DFT results

## HfNiAu (I4mm)
r²SCAN, from the Fermi surface results
mean plasma energy ħω_p: 4.40 eV

## SrTa2Ir2 (I4/mmm)
DFT-r2SCAN results
ρ: 13.02 g/cm³
signed distance to the hull of all other phases (positive above): -12 meV atom⁻¹
atomisation energy per atom: 6.90 eV atom⁻¹
density of states at the Fermi level: 0.55 per eV per atom

## Zr3InC4 (Pm-3m)
DFT-r2SCAN results
G: 133 GPa
E-modulus: 328 GPa

## DySb3S6 (P2_1/m)
r²SCAN+rVV10 results
remark: 4f moments left out
net magnetization: 0.00 μ_B/atom

## Mn5Ge3 (P63/mcm)
r²SCAN+DMFT at 600 K with a fixed double counting, paramagnetic, from the conductivity under 0.5 eV results
effective plasma frequency ω_p from the DMFT optical spectral weight below 0.5 eV: 3.37 eV

## Ti10Sn3Sb3 (P-62m), (10-10) surface plane
DFT-PBEsol results
surface formation energy: 1.54 J m⁻²

## Zr3SiO8 (I-42m)
DFT-r2SCAN results
theoretical smallest direct gap: 4.68 eV
theoretical E_gap with SO coupling: 4.53 eV

## Mg2SnS4 (Pnma)
DFT-r2SCAN results
cell volume per atom: 21.9 Å3/atom